Calculated properties

Task: estimate the r2SCAN result for IrPdB (space group Fdd2).
Answer: field gradient Vzz (Ir) 11.4 ×10²¹ V/m², field gradient's asymmetry (Ir) 0.66, quadrupole coupling size (Ir) 226 MHz and highest NQR line (Ir) 121 MHz

Q: What does r2SCAN + SOC give for rhombohedral Co2Ni6Cu3 (space group R-3m, #166)?
A: The magnetic anisotropy constant is 0.30 MJ/m³, the magnetic anisotropy energy is 0.037 meV per magnetic atom, the magnetic anisotropy field is 1.1 T, the magnetic hardness parameter is 0.86 and the bound on the energy product is 102 kJ/m³.